Task: estimate the DFT (r2SCAN) result for Li4Ca3Si2N6 (C2/m).
Answer: C44 81.0 GPa, C55 89.3 GPa, C66 88.0 GPa, C15 -1.7 GPa, C25 -1.3 GPa and C35 -25.9 GPa

Q: What does r2SCAN+rVV10 give for RaGa<sub>2</sub>Br<sub>8</sub> (C2/m, monoclinic)?
A: The valence-band separation E<sub>v1</sub> − E<sub>v2</sub> is 0.05 eV.

Task: estimate the DFT (r2SCAN) result for Pd<sub>3</sub>Al<sub>7</sub> (Im-3m, cubic).
Answer: bulk modulus B 119 GPa

Q: What does r2SCAN+rVV10 give for La<sub>5</sub>Bi<sub>4</sub>Sb (I4/m, tetragonal)?
A: The plasma frequency ω<sub>p</sub> is 1.02 eV, the v<sub>F</sub>,rms is 4.26 ×10⁵ m/s and the ρ<sub>0λ</sub> product is 209 ×10⁻¹⁶ Ω m².

Q: What does DFT (r2SCAN) give for Sr<sub>2</sub>ScRhO<sub>6</sub> (Fm-3m, cubic)?
A: The volume per atom is 12.7 Å3/atom.

Q: What does DFT (r2SCAN) give for Th(SO4)(TeO3) (P21/c)?
A: The valence-band separation E<sub>v1</sub> − E<sub>v2</sub> is 0.00 eV.

Q: What does r2SCAN+rVV10 shifted to the HSE06 gap give for BaYAuTe<sub>3</sub> (Cmcm, orthorhombic)?
A: The static refractive index n(0) is 2.97, the high-frequency dielectric constant ε<sub>∞</sub> is 8.82, the real part of the complex refractive index at 589 nm is 3.47, the long-wavelength Δn is 0.092, the birefringence (λ = 589 nm) is 0.116 and the threshold energy for direct absorption of 1 per micrometer is 1.88 eV.

Task: estimate the r2SCAN+U result for Ni<sub>15</sub>Ti<sub>4</sub>O<sub>24</sub> (P-3m1, trigonal).
Answer: effective mass of electrons 4.10 mₑ